Calculated properties

| Crystal | Symmetry | Method | Remark | Result |
|---|---|---|---|---|
| orthorhombic MnTlFrF₅ | No. 47 | PBEsol | - | G_Hill 10.78 GPa; E_VRH 28.22 GPa; highest Gamma-point phonon wavenumber of the calculated cell 546.0 cm-1; maximum spin magnetic moment on a single atom 3.279 μ_B; Poisson's ratio (Voigt–Reuss–Hill average) 0.309; longitudinal acoustic velocity (polycrystalline average) 2.571 km s⁻¹ |
| Cu6S5Se | C222 | PET-OMat-S (machine-learned potential) | - | G_Hill 14.60 GPa; E_VRH 41.40 GPa; Poisson's ratio (Voigt–Reuss–Hill average) 0.417; longitudinal acoustic velocity (polycrystalline average) 4.660 km s⁻¹; aggregate shear-wave velocity VS 1.754 km s⁻¹; elastic Debye temperature θD 225.7 K |
| monoclinic Na₆H₂ClF₃ | No. 8 | r2SCAN | - | G_Hill 22.77 GPa; E_VRH 56.00 GPa; Poisson's ratio (Voigt–Reuss–Hill average) 0.229; longitudinal acoustic velocity (polycrystalline average) 5.383 km s⁻¹; aggregate shear-wave velocity VS 3.190 km s⁻¹ |
| trigonal GaIn₄BN₆ | No. 143 | SevenNet-l3i5+D3(BJ) (machine-learned potential) | - | G_Hill 61.62 GPa; E_VRH 162.3 GPa; C11 221.0 GPa; C12 107.4 GPa; C13 98.29 GPa; C33 290.4 GPa |
| tetragonal InAl₂Ru₁₂ | No. 87 | PET-OMat-S (machine-learned potential) | - | G_Hill 84.74 GPa; E_VRH 226.1 GPa; C11 328.4 GPa; C12 171.1 GPa; C13 181.1 GPa; C33 319.6 GPa |
| hexagonal Al₂FeNb₆ | No. 189 | PET-OMat-S (machine-learned potential) | - | G_Hill 67.64 GPa; E_VRH 178.6 GPa; C11 258.9 GPa; C12 95.84 GPa; C13 141.3 GPa; C33 217.7 GPa |
| Sr2Os4GeP3 | Amm2 | MACE-MPA-0 (machine-learned potential) | - | G_Hill 46.43 GPa; E_VRH 116.6 GPa; Poisson's ratio (Voigt–Reuss–Hill average) 0.256; longitudinal acoustic velocity (polycrystalline average) 3.841 km s⁻¹; aggregate shear-wave velocity VS 2.200 km s⁻¹; elastic Debye temperature θD 272.4 K |
| tetragonal SnNb₂ | No. 139 | PET-MAD-S 1.6 (machine-learned potential) | - | G_Hill 65.97 GPa; E_VRH 172.2 GPa; C11 203.5 GPa; C12 115.5 GPa; C13 113.3 GPa; C33 237.0 GPa |
| rhombohedral Al₃Cu₃Ni | No. 160 | EAM (force field) | doubtful: it relaxed to a cell whose proportions differ from the given one's by over 8% | G_Hill 24.82 GPa; E_VRH 67.77 GPa; C11 124.4 GPa; C12 64.12 GPa; C13 58.00 GPa; C33 147.4 GPa |
| trigonal Sc₂CF₂ | No. 164 | rVV10 | - | G_Hill 58.99 GPa; E_VRH 142.5 GPa; C11 255.4 GPa; C12 73.12 GPa; C13 56.77 GPa |
| tetragonal GaCuCl₄ | No. 82 | PBEsol | - | G_Hill 6.46 GPa; E_VRH 15.44 GPa; C11 13.01 GPa; C12 1.78 GPa; C13 8.80 GPa |
| trigonal FeMgRbCsH₆ | No. 156 | r2SCAN | - | G_Hill 13.77 GPa; E_VRH 34.46 GPa; C11 37.55 GPa; C12 15.58 GPa; C13 0.02 GPa |